{"compound": "P on Si's site with added H near the interface of nitrided SiO2 on the polar faces of 4H-SiC", "system": "3.3 Å into the 4H-SiC from interface 1, the Si face, (0001), of 4H-SiC against nitrided SiO2", "method": "TASK", "remark": "one site in one model; shallow levels aren't counted; the passivant doesn't stay bonded at the defect; its depth differs with its charge", "thermodynamically stable charge state with E_F at the 4H-SiC valence band maximum [e]": 2, "q(E_F = E_C), 4H-SiC [e]": 0.00}
{"compound": "Si(111)-2×2 with adatoms plus rest atoms, clean", "system": "Si atom (in C3H9Si; bonded to 3 C, and to Si of the surface) of reacted SiMe3Cl (split into C3H9Si (on Si) and Cl (on Si)), coverage = 0.65/nm2", "method": "r2SCAN ΔSCF on r2SCAN+rVV10 geometries", "remark": "its lab check passed, but had no case like this; the real surface's full reconstruction is left out; other products may be lower", "Si 2p3/2 binding energy (referenced to the vacuum level of the adsorbate-free surface, calibrated to one measured line) [eV]": 104.61, "Si 2p3/2 binding energy shift relative to the substrate peak [eV]": 0.53, "Si 2p3/2 CLS in the initial-state approximation, relative to the substrate peak [eV]": -0.52, "relaxation contribution to the Si 2p3/2 chemical shift with respect to the substrate peak [eV]": 1.05}